According to r2SCAN+U, CsTlUBr6 (cesium thallium uranium bromide) (P-31c) has a first-neighbor distance r(U–Br) of 2.80 Å, a first-neighbor distance r(Tl–Br) of 3.32 Å and a first-neighbor distance r(Cs–Br) of 3.64 Å.

At the DFT-r2SCAN level, V6W5Ge (vanadium tungsten germanide) (Immm) shows a first-neighbor distance r(V–W) of 2.62 Å and a first-neighbor distance r(V–Ge) of 2.67 Å.

According to DFT-r2SCAN, intermetallic VCrMnRu (F-43m) has a first-neighbor distance r(Cr–Mn) of 2.60 Å, a first-neighbor distance r(V–Cr) of 2.60 Å and a first-neighbor distance r(V–Ru) of 2.60 Å.

According to DFT-r2SCAN, CsRbPdF6 (cesium rubidium palladium fluoride) (P3m1) has a first-neighbor distance r(Pd–F) of 1.92 Å, a first-neighbor distance r(Cs–F) of 3.05 Å and a first-neighbor distance r(Rb–F) of 3.05 Å.

At the DFT-r2SCAN level, intermetallic Ca3Rh2Ag (P4/mmm) shows a first-neighbor distance r(Ca–Rh) of 2.91 Å and a first-neighbor distance r(Ca–Ag) of 3.20 Å.

At the r2SCAN+rVV10 level, PbLa4Se3 (I4/mmm) shows a first-neighbor distance r(La–Se) of 3.04 Å and a first-neighbor distance r(Pb–La) of 3.12 Å.

According to DFT-r2SCAN, intermetallic AgAu3Al2 (C2/m) has a first-neighbor distance r(Au–Al) of 2.58 Å and a first-neighbor distance r(Ag–Au) of 2.73 Å.

According to r2SCAN+rVV10, Ni2CrSe6 (nickel chromium selenide) (C2/m) has a first-neighbor distance r(Ni–Se) of 2.36 Å and a first-neighbor distance r(Cr–Se) of 2.49 Å.

At the DFT-r2SCAN level, intermetallic HfMoAl6 (P4/mmm) shows a smallest aluminum–aluminum separation d_min of 2.72 Å, a first-neighbor distance r(Hf–Al) of 2.72 Å and a first-neighbor distance r(Mo–Al) of 2.72 Å.

At the r2SCAN+rVV10 level, KMg4As3 (potassium magnesium arsenide) (R-3m) shows a first-neighbor distance r(Mg–As) of 2.55 Å and a first-neighbor distance r(K–As) of 3.41 Å.

At the r2SCAN+rVV10 level, NpSn2F8 (C2/m) shows a first-neighbor distance r(Sn–F) of 2.13 Å and a first-neighbor distance r(Np–F) of 2.15 Å.

According to DFT-r2SCAN, intermetallic Mg5Au4In (P4/mmm) has a first-neighbor distance r(Mg–Au) of 2.80 Å and a first-neighbor distance r(Mg–In) of 3.17 Å.

According to r2SCAN+rVV10, MgSnSb (magnesium tin antimonide) (P21/m) has a first-neighbor distance r(Sn–Sb) of 2.82 Å and a first-neighbor distance r(Mg–Sb) of 2.97 Å.

According to DFT-r2SCAN, Na2CuSbS3 (P21/c) has a first-neighbor distance r(Cu–S) of 2.26 Å, a first-neighbor distance r(Sb–S) of 2.40 Å and a first-neighbor distance r(Na–S) of 2.81 Å.

According to r2SCAN+rVV10, Ag2GaSbSe4 (I-4) has a first-neighbor distance r(Ga–Se) of 2.41 Å, a first-neighbor distance r(Ag–Se) of 2.63 Å and a first-neighbor distance r(Sb–Se) of 2.77 Å.

According to DFT-r2SCAN, Ca3PtP2 (calcium platinum phosphide) (Pnma) has a first-neighbor distance r(Pt–P) of 2.50 Å and a first-neighbor distance r(Ca–Pt) of 2.88 Å.